r2SCAN gives Pd3Zn4 (space group R-3) a crystallographic density Dx of 9.84 g/cc, an energy relative to the most stable decomposition products of 28 meV/atom, a cohesive energy of 3.10 eV atom⁻¹ and a total DOS at the Fermi energy of 0.27 per eV per atom.
r2SCAN+rVV10 gives Pt7Cu5 (space group C2/m) a crystallographic density Dx of 16.95 g/cc, an energy relative to the most stable decomposition products of 15 meV/atom, a cohesive energy of 5.44 eV atom⁻¹ and a total DOS at the Fermi energy of 0.67 per eV per atom.
OFR2 predicts that Co2CuGe2 (space group P-6m2) has a crystallographic density Dx of 8.40 g/cc and a total DOS at the Fermi energy of 0.49 per eV per atom.
r2SCAN gives Ti2MoIr (space group Fm-3m) a crystallographic density Dx of 10.59 g/cc, an energy relative to the most stable decomposition products of -30 meV/atom, a cohesive energy of 6.21 eV atom⁻¹ and a total DOS at the Fermi energy of 0.94 per eV per atom.
r2SCAN+rVV10 predicts that PrAg2Sn2 (space group I4/mmm) has a crystallographic density Dx of 8.28 g/cc, an energy relative to the most stable decomposition products of 26 meV/atom and a total DOS at the Fermi energy of 0.21 per eV per atom.
optB86b-vdW predicts that ZrW7 (space group P4/mmm) has a crystallographic density Dx of 17.48 g/cc, an energy relative to the most stable decomposition products of 65 meV/atom and a total DOS at the Fermi energy of 0.45 per eV per atom.
r2SCAN+rVV10 predicts that stannite-type copper magnesium tin selenide has a crystallographic density Dx of 5.13 g/cc, an energy relative to the most stable decomposition products of 29 meV/atom and a cohesive energy of 3.65 eV atom⁻¹. As measured, it has a density of 5.188 g/cm³ (tetragonal, polycrystal, directly measured).
r2SCAN predicts that 6H-barium ruthenium trioxide has a crystallographic density Dx of 7.07 g/cc, an energy relative to the most stable decomposition products of -27 meV/atom, a cohesive energy of 5.42 eV atom⁻¹ and a total DOS at the Fermi energy of 0.24 per eV per atom.
r2SCAN+rVV10 gives BaAl3Si (space group I4mm) a crystallographic density Dx of 3.67 g/cc, an energy relative to the most stable decomposition products of 42 meV/atom, a cohesive energy of 3.95 eV atom⁻¹ and a total DOS at the Fermi energy of 0.32 per eV per atom.
r2SCAN predicts that Rh3Cu (space group I4/mmm) has a crystallographic density Dx of 11.67 g/cc, an energy relative to the most stable decomposition products of 30 meV/atom, a cohesive energy of 5.02 eV atom⁻¹ and a total DOS at the Fermi energy of 1.13 per eV per atom.
r2SCAN gives ordered In0.5GaAl0.5O3 (space group C2/c) a crystallographic density Dx of 5.69 g/cc, an energy relative to the most stable decomposition products of 38 meV/atom and a cohesive energy of 5.17 eV atom⁻¹.
r2SCAN predicts that FeIr6Ga5 (space group Immm) has a crystallographic density Dx of 15.65 g/cc, an energy relative to the most stable decomposition products of 7 meV/atom, a cohesive energy of 5.54 eV atom⁻¹ and a total DOS at the Fermi energy of 0.38 per eV per atom.
r2SCAN+U predicts that Cr5O12 (space group Pbcn) has a crystallographic density Dx of 3.71 g/cc and an energy relative to the most stable decomposition products of 15 meV/atom.
r2SCAN+rVV10 predicts that IrSb2 (space group P21/c) has a crystallographic density Dx of 10.90 g/cc, an energy relative to the most stable decomposition products of -87 meV/atom and a cohesive energy of 4.83 eV atom⁻¹. In the lab, it shows a density of 10.98 g/cm³ (300 K).
r2SCAN+rVV10 predicts that ordered PbZr0.2Ti0.8O3 (space group Cmm2) has a crystallographic density Dx of 7.93 g/cc, an energy relative to the most stable decomposition products of 9 meV/atom and a cohesive energy of 5.99 eV atom⁻¹.
r2SCAN predicts that CaFeTeO6 (space group P312) has a crystallographic density Dx of 4.80 g/cc and a cohesive energy of 4.70 eV atom⁻¹.